Simulation summary

According to rev-vdW-DF2, single Cu atom on suspended single-layer 1H-TaS2 with one V_S in the top face (at the site where it settles coming from above) has a Bader charge of Cu of -0.13 e, a site-projected moment of Cu (Hirshfeld scheme) of 0.00 μ_B, a total magnetic moment of 0 μ_B and a minimum Cu–Ta separation of 2.68 Å.